First-principles data

AgCuPt2Mn4 (C222, orthorhombic); optB86b-vdW (remark: not the ground state; doubtful: it includes the strain energy of another functional's geometry); energy of mixing from Mn2PtCu and Mn2PtAg in the I-4m2 structure 10.62 meV/atom